{"compound": "BaLa₂MgO₅", "space_group": "I4/mcm", "system": "compare: mixture", "method": "PBE against the same mixture", "E(compound) − E(competing-phase mixture) in DFT-PBE [meV/atom]": 41}
{"compound": "Ba₅Ta₂O₁₀", "space_group": "C2", "system": "compare: mixture", "method": "PBE against the same mixture", "E(compound) − E(competing-phase mixture) in DFT-PBE [meV/atom]": 29}
{"compound": "LiBaHTe", "space_group": "P3m1", "system": "compare: mixture", "method": "PBE against the same mixture", "E(compound) − E(competing-phase mixture) in DFT-PBE [meV/atom]": 15}
{"compound": "Ti3Ta2Ga2C4", "space_group": "R-3m", "system": "compare: mixture", "method": "PBE against the same mixture", "E(compound) − E(competing-phase mixture) in DFT-PBE [meV/atom]": 20}